First-principles data

the gas-phase dissociation Al(iPr)3⁻ → Al(iPr)2 + iPr⁻ was studied in ωB97M-V//ωB97X-D3(BJ) (remark: not checked against measurements), where its dissociation energy at 0 K equals 3.51 eV. the gas-phase dissociation Co(MeCp)(CO)2⁺ → Co(CO)2⁺ + MeCp was studied in ωB97M-V//ωB97X-D3(BJ) (remark: not checked against measurements; the double hybrid and the other functionals disagree), where its dissociation energy at 0 K equals 3.24 eV. Within ωB97M-V//ωB97X-D3(BJ), anion dissociation (HNCO⁻ → HNC + O⁻, gas phase) (parent molecule: isocyanic acid) (remark: not checked against measurements; the ion is at best metastable) is found to have a dissociation energy at 0 K of 3.76 eV. Within ωB97M-V//ωB97X-D3(BJ), the gas-phase fragmentation of the rearranged SiBrI$_3$⁺ cation to SiI$_3$⁺ and atomic bromine (remark: not checked against measurements) is found to have a dissociation energy at 0 K of 1.54 eV.